Q: What does r2SCAN+rVV10 give for Ag2I4KTl (#23)?
A: The ΔE(VB1–VB2) is 0.46 eV.

Task: estimate the r2SCAN meta-GGA result for O2RbSc (#166).
Answer: ΔE(VB1–VB2) 0.00 eV

Q: What does r2SCAN meta-GGA give for H4Li6O (#63)?
A: The ΔE(VB1–VB2) is 0.00 eV.

Q: What does r2SCAN meta-GGA give for Li4CuH5 (R-3m)?
A: The ΔE(VB1–VB2) is 1.29 eV.